{"compound": "monoclinic Y₃PdAl₃", "space_group": "C2/m", "method": "r2SCAN", "net magnetic moment μ [μB/atom]": 0.09}
{"compound": "IrAgIn4", "space_group": "I4/mcm", "method": "r2SCAN", "modulus of rigidity (G) [GPa]": 21.7, "elastic modulus [GPa]": 60.2, "Poisson ratio": 0.39, "density [g/cm3]": 9.91, "bulk modulus (K) [GPa]": 87.2, "elastic anisotropy (universal index)": 0.26}
{"compound": "monoclinic C₁₆H₂₀Cl₂N₄O₄", "space_group": "C2", "method": "r2SCAN+rVV10", "ΔEf [eV/atom]": -0.35}
{"compound": "trigonal CaInVF₆", "space_group": "P312", "method": "r2SCAN+U", "energy above the convex hull [meV per atom]": 83, "density [g/cm3]": 3.33}